Computed values

With HSE06, we obtain for an In-site vacancy adjacent to a Si-for-Ga substitution in IGZO (P2/m) (Ga and Zn arranged in rows, spin-1/2 defect of charge -1, on the In site surrounded by 6 O at 2.19 Å on average, symmetry close to C1) a total net spin on gallium atoms of 0.00 electrons, a total net spin on indium atoms of -0.01 electrons, a total net spin on oxygen atoms of 1.01 electrons, a total net spin on silicon atoms of 0.00 electrons and a total net spin on zinc atoms of 0.01 electrons.